Calculated properties

BaCu4S4 [I4/m] by r²SCANh -> energy of formation -0.8 eV per atom
AgPd5Si [P4/mmm] by r²SCAN+rVV10 -> energy of formation -0.3 eV per atom
davemaoite (calcium metasilicate) [Pm-3m] by DFT (r2SCAN) -> energy of formation -3.1 eV per atom [experiment: CaSiO3 (wollastonite, P-1): formation enthalpy = -377.9 kcal/mol (298 K)]
Bi5O12Sm3 [P1] by hybrid DFT (HSE06) -> energy of formation -2.0 eV per atom
Ni2PrPt3 [P6/mmm] by DFT (r2SCAN) -> energy of formation -0.7 eV per atom
L12 GeNi3 [Pm-3m] by DFT (r2SCAN) -> energy of formation -0.2 eV per atom [experiment: formation enthalpy = -117 kJ/mol]
half-Heusler LuPtSb [F-43m] by DFT (r2SCAN) -> energy of formation -1.3 eV per atom
ordered Cd0.125Zn0.875O [Cm] by DFT (r2SCAN) -> energy of formation -1.6 eV per atom